When Va_Co^0 in tetragonal CrRu2Co in P4/mmm, #123 (32-atom cell) is calculated with PBEsol, the DOS near E_F (about ±0.4 eV) is 1.160 states/eV per atom, the spin polarization near the Fermi level is 10.83 % and the maximum local spin moment is 0.457 μ_B.
When monoclinic Pt2AuAg8 in C2/m, #12 is calculated with PBEsol, the bulk modulus K is 147 GPa.
We ran optPBE-vdW on La2AuGe in Fm-3m and found that its DOS near E_F (about ±0.2 eV) is 1.266 states/eV per atom and its mean Fermi velocity ⟨v_F⟩ is 2.212 10⁵ m/s.
When Cl substituting for N in wurtzite InN in P63mc (1 in 18) is calculated with WC, the calculated ε(lowest unoccupied) − ε(highest occupied) is 0.000 eV.
When Al substituting for Si in CeSi2 in I41/amd (1 in 20) is calculated with MS-B86bl (remark: doubtful: it includes the strain energy of another functional's geometry), the substitution energy E_sub is 0.14 eV.
We ran r²SCAN on Pt_Pd in monoclinic Pd2Cu2Sn in C2/m, #12 (1 in 12) and found that its substitution energy E_sub is 0.00 eV.
We ran HISS on the (100) orthorhombic Cs3AgF4 surface in Immm, #71 (8.1 Å film) and found that its VBM depth below vacuum is 4.98 eV.
When Co_Se^0 (site 3 of 6) in a sheet of PdCo2Ta4Se12 (38-atom cell) is calculated with r²SCAN, the VBM depth below vacuum is 5.26 eV.